Calculated properties

C8H12CdN6S4 (space group P2_1/c); r²SCAN+rVV10; hydrogen 1s occupation number per atom 0.6; band center ε_1s − E_VBM of occupied H states -6.16 eV; sulfur 3p occupation number per atom 4.4; band center ε_3p − E_VBM of occupied S states -1.98 eV
C14H15BrO4S (space group P-1); r²SCAN+rVV10; sulfur 3p occupation number per atom 2.8; band center ε_3p − E_VBM of occupied S states -4.96 eV; bromine 4p occupation number per atom 5.0; band center ε_4p − E_VBM of occupied Br states -2.40 eV
Ba2AgGa7 (space group P-4m2); r2SCAN; barium 5p occupation number per atom 5.9; barium 5p band centre (filled states only, Fermi level at zero) -13.52 eV; silver 4d occupation number per atom 9.8; silver 4d band centre (filled states only, Fermi level at zero) -5.02 eV; gallium 4s occupation number per atom 1.2; gallium 4s band centre (filled states only, Fermi level at zero) -6.27 eV
As4HfNiPd3Ti2 (space group Pm); r2SCAN; hafnium 5d occupation number per atom 3.0; hafnium 5d band centre (filled states only, Fermi level at zero) -3.30 eV; titanium 3d occupation number per atom 2.9; titanium 3d band centre (filled states only, Fermi level at zero) -2.28 eV; nickel 3d occupation number per atom 8.9; nickel 3d band centre (filled states only, Fermi level at zero) -2.19 eV
C9H11FN2O5 (space group P2_1); r²SCAN+rVV10; carbon 2p occupation number per atom 2.4; band center ε_2p − E_VBM of occupied C states -5.60 eV; hydrogen 1s occupation number per atom 0.6; band center ε_1s − E_VBM of occupied H states -5.75 eV; oxygen 2p occupation number per atom 4.6; band center ε_2p − E_VBM of occupied O states -3.42 eV
Pd5Pt6In (space group Immm); r2SCAN; indium 5p occupation number per atom 2.1; indium 5p band centre (filled states only, Fermi level at zero) -4.41 eV
Ga2MnPd6 (space group C2/m); r2SCAN; manganese 3d occupation number per atom 5.4; manganese 3d band centre (filled states only, Fermi level at zero) -3.32 eV; palladium 4d occupation number per atom 9.3; palladium 4d band centre (filled states only, Fermi level at zero) -3.06 eV; gallium 4s occupation number per atom 1.2; gallium 4s band centre (filled states only, Fermi level at zero) -7.12 eV
C2H7ClN4S (space group P2_1/c); r²SCAN+rVV10; carbon 2p occupation number per atom 1.8; band center ε_2p − E_VBM of occupied C states -6.72 eV; hydrogen 1s occupation number per atom 0.5; band center ε_1s − E_VBM of occupied H states -8.26 eV; nitrogen 2p occupation number per atom 3.8; band center ε_2p − E_VBM of occupied N states -6.09 eV
CeIn2 (space group Imma); r2SCAN; cerium 5d occupation number per atom 2.1; cerium 5d band centre (filled states only, Fermi level at zero) -1.73 eV; cerium 4f occupation number per atom 1.1; cerium 4f band centre (filled states only, Fermi level at zero) -0.47 eV; indium 5s occupation number per atom 1.0; indium 5s band centre (filled states only, Fermi level at zero) -5.82 eV
Ag3Ga3Se8Si (space group P-4); r²SCAN+rVV10; silver 4d occupation number per atom 9.8; band center ε_4d − E_VBM of occupied Ag states -3.07 eV; gallium 4s occupation number per atom 1.0; band center ε_4s − E_VBM of occupied Ga states -7.44 eV; gallium 4p occupation number per atom 1.7; silicon 3p occupation number per atom 2.3
GaO4VZn (space group C2/m); r²SCAN+U; vanadium 3d occupation number per atom 3.1; band center ε_3d − E_VBM of occupied V states -2.09 eV; oxygen 2p occupation number per atom 5.1; band center ε_2p − E_VBM of occupied O states -4.20 eV
monoclinic rhenium dioxide; r2SCAN; rhenium 5d occupation number per atom 4.7; rhenium 5d band centre (filled states only, Fermi level at zero) -4.90 eV; oxygen 2p occupation number per atom 4.9; oxygen 2p band centre (filled states only, Fermi level at zero) -6.42 eV
Ba4O3 (space group R-3m); r²SCAN+rVV10; barium 5p occupation number per atom 5.8; barium 5p band centre (filled states only, Fermi level at zero) -14.21 eV; oxygen 2p occupation number per atom 5.3; oxygen 2p band centre (filled states only, Fermi level at zero) -4.18 eV
AlGa4In (space group C2/m); r2SCAN; indium 5s occupation number per atom 1.1; indium 5s band centre (filled states only, Fermi level at zero) -5.08 eV; indium 5p occupation number per atom 1.6; indium 5p band centre (filled states only, Fermi level at zero) -4.13 eV; gallium 4s occupation number per atom 1.1; gallium 4s band centre (filled states only, Fermi level at zero) -6.10 eV
Rb6ScS4 (space group P63mc); r²SCAN+rVV10; rubidium 4p occupation number per atom 6.0; rubidium 4p band centre (filled states only, Fermi level at zero) -13.64 eV; scandium 3d occupation number per atom 1.7; sulfur 3p occupation number per atom 5.2; sulfur 3p band centre (filled states only, Fermi level at zero) -3.97 eV
Hf2Pd2Cu2InGa (space group P-4m2); r2SCAN; hafnium 5d occupation number per atom 3.1; hafnium 5d band centre (filled states only, Fermi level at zero) -2.70 eV; palladium 4d occupation number per atom 9.2; palladium 4d band centre (filled states only, Fermi level at zero) -3.84 eV; copper 3d occupation number per atom 9.7; copper 3d band centre (filled states only, Fermi level at zero) -3.41 eV
GaMgNiSc (space group F-43m); r2SCAN; scandium 3d occupation number per atom 2.1; scandium 3d band centre (filled states only, Fermi level at zero) -1.89 eV; nickel 3d occupation number per atom 8.9; nickel 3d band centre (filled states only, Fermi level at zero) -1.56 eV; gallium 4s occupation number per atom 1.4; gallium 4s band centre (filled states only, Fermi level at zero) -6.78 eV
CdF8Na2Tl (space group Pmmm); r2SCAN; fluorine 2p occupation number per atom 5.6; fluorine 2p band centre (filled states only, Fermi level at zero) -1.45 eV
BaCaO6Sn2 (space group Pmn2_1); r2SCAN; barium 5p occupation number per atom 5.9; band center ε_5p − E_VBM of occupied Ba states -9.75 eV; tin 5s occupation number per atom 0.6; band center ε_5s − E_VBM of occupied Sn states -6.40 eV; tin 5p occupation number per atom 0.9; band center ε_5p − E_VBM of occupied Sn states -3.61 eV
AlLa2Pd4Sn3 (space group P-4m2); r2SCAN; lanthanum 5d occupation number per atom 2.0; lanthanum 5d band centre (filled states only, Fermi level at zero) -2.10 eV; lanthanum 4f occupation number per atom 0.1; lanthanum 4f band centre (filled states only, Fermi level at zero) -1.71 eV; palladium 4d occupation number per atom 9.3; palladium 4d band centre (filled states only, Fermi level at zero) -3.36 eV
CsRbSr2As2 (space group P4mm); r²SCAN+rVV10; arsenic 4p occupation number per atom 4.9; band center ε_4p − E_VBM of occupied As states -0.66 eV
AsAu2BaBi (space group P2_1/m); r²SCAN+rVV10; barium 5p occupation number per atom 6.0; barium 5p band centre (filled states only, Fermi level at zero) -13.82 eV; gold 5d occupation number per atom 9.7; gold 5d band centre (filled states only, Fermi level at zero) -4.70 eV; bismuth 6s occupation number per atom 1.9; bismuth 6s band centre (filled states only, Fermi level at zero) -11.02 eV
Cr2K3O8Rb (space group P-3m1); r2SCAN; rubidium 4p occupation number per atom 6.0; band center ε_4p − E_VBM of occupied Rb states -8.47 eV; potassium 3p occupation number per atom 6.0; band center ε_3p − E_VBM of occupied K states -11.49 eV; chromium 3d occupation number per atom 3.9; band center ε_3d − E_VBM of occupied Cr states -3.24 eV
CsNaZnBr4 (space group P21/m); r²SCAN+rVV10; cesium 5p occupation number per atom 6.0; band center ε_5p − E_VBM of occupied Cs states -6.80 eV; zinc 3d occupation number per atom 10; band center ε_3d − E_VBM of occupied Zn states -5.41 eV; bromine 4p occupation number per atom 5.7; band center ε_4p − E_VBM of occupied Br states -1.26 eV